rev-vdW-DF2 gives the reaction Hf(N(CH3)2)4(NH)* → Hf(N(CH3)2)3(NH)* + N(CH3)2* on Hf/N-terminated HfN(100) (remark: this method puts whole depositions too far uphill) a reaction energy relative to isolated adsorbed species, without coadsorbate interactions of -0.26 eV.
optB88-vdW//rev-vdW-DF2 gives CHCCCC(ads) → CHCCC(ads) + C(ads) on mixed-terminated (Al/Ru) RuAl(110) (remark: not checked against measurements) a reaction energy relative to isolated adsorbed species, without coadsorbate interactions of -0.37 eV.
RPBE//r²SCAN+rVV10 gives the etch step *OH + *OH → *O + H2O(g) (H2O forming from OH and a neighbouring OH; once the site has reacted with 2 HBr) on clean (101) surface of TiO<sub>2</sub> (anatase, I4_1/amd) (1.16 nm² cell) (remark: not checked against measurements; the initial surface may have a lower form) a ΔE<sub>r</sub> (final state: separated products) of 0.58 eV and a reaction energy to the adsorbed products, before desorption of 0.38 eV.
RPBE//rev-vdW-DF2 predicts that the reaction HCHO* → HCO* + H* on Rh(111) precovered with 1.9 (Cp) per nm² (1.57 nm² cell) (remark: not checked against measurements) has a reaction energy relative to isolated adsorbed species, without coadsorbate interactions of -0.46 eV.
optB88-vdW//rev-vdW-DF2 gives the splitting of surface-bound SiH<sub>3</sub>Cl into surface-bound SiH<sub>3</sub> and Cl on the Ni/Si-terminated (111) face of NiSi already carrying 8.6 CO adsorbates per square nanometer (1.16 nm² cell) (remark: not checked against measurements; the surface itself rearranges; the layer rearranges into a higher form than its reference, and a lower one may exist) a reaction energy relative to isolated adsorbed species, without coadsorbate interactions of -0.32 eV.
PBE0-D3(BJ) on r²SCAN+rVV10 geometries predicts that the reaction Si-O + CH3OH → Si-OCH3 + H-O of one molecule with one Si-O bond in HfSiO<sub>4</sub> in the amorphous state (at one 1.6 Å bond picked for a low transition state, with the attacked Si bonded to 4 O, and the leaving O to 2 Si at an angle of 130° to the bond) (remark: the same calculation in r2SCAN+rVV10 missed its lab check on reaction energies; a learned potential made the glass; the search is unsure in glasses with a metal; the molecule splits at another bond first; the attacked bond doesn't fully break) has a reaction energy relative to the gas-phase molecule and the pristine glass (negative = exothermic) of -0.80 eV.
rev-vdW-DF2 gives the reaction CH3CH2I* → C2H5* + I* on Ru(0001) precovered with 5.9 CH3 per nm² (1.02 nm² cell) (remark: not checked against measurements) a reaction energy relative to isolated adsorbed species, without coadsorbate interactions of -1.57 eV.
RPBE//rev-vdW-DF2 predicts that SiIN(CH<sub>3</sub>)<sub>2</sub>* → N(CH<sub>3</sub>)<sub>2</sub>* + SiI* on Si/Ti-terminated Ti<sub>5</sub>Si<sub>3</sub>(0001) (remark: not checked against measurements; the program warned about an electronic state) has a reaction energy relative to isolated adsorbed species, without coadsorbate interactions of 0.37 eV.
rev-vdW-DF2 on r²SCAN+rVV10 geometries gives the reaction Si-Si + HCl → Si-Cl + H-Si of one molecule with one Si-Si bond in amorphous SiO_x (x = 1.75) in a supercell of composition Si<sub>40</sub>O<sub>70</sub> (lowest found in a search over such bonds) (remark: the same calculation in r2SCAN+rVV10 missed its lab check on reaction energies; the glass is a bond-switching model) a reaction energy relative to the gas-phase molecule and the pristine glass (negative = exothermic) of -0.72 eV.
rev-vdW-DF2 on r²SCAN+rVV10 geometries predicts that the reaction Al-N + H2S → Al-SH + H-N of one molecule with one Al-N bond in AlN in the amorphous state (at one 1.84 Å bond picked for a low transition state, with the attacked Al bonded to 4 N, and the leaving N to 4 Al at angles of 87°, 119° and 125° to the bond) (remark: the same calculation in r2SCAN+rVV10 missed its lab check on reaction energies; a learned potential made the glass; other bonds change too; the search is unsure in glasses with a metal; the attacked bond doesn't fully break) has a reaction energy relative to the gas-phase molecule and the pristine glass (negative = exothermic) of 0.65 eV.
HSE06-D3(BJ)//r²SCAN+rVV10 gives the reaction O-H* + VOCl3 → O-VOCl2* + HCl (first ligand exchange) on hydroxylated α-Al<sub>2</sub>O<sub>3</sub>(0001) surface (15.3 bridging OH nm⁻²) (1.37 nm² cell) (remark: not checked against measurements) a reaction energy ΔE, separated reactants → separated products of -0.54 eV, a best-site reaction energy including product desorption, from separated reactants to separated products (best of the sites found) of -1.13 eV, a reaction energy from separated reactants to adsorbed products, before desorption of -1.15 eV and a desorption energy of the gas-phase product of 0.61 eV.
RPBE//rev-vdW-DF2 gives the dissociation of adsorbed MoO<sub>2</sub>Br<sub>2</sub> into adsorbed MoO<sub>2</sub>Br and Br on Mo/Si-terminated tetragonal MoSi<sub>2</sub>(110) (remark: this method puts whole depositions too far uphill) a reaction energy relative to isolated adsorbed species, without coadsorbate interactions of -0.06 eV.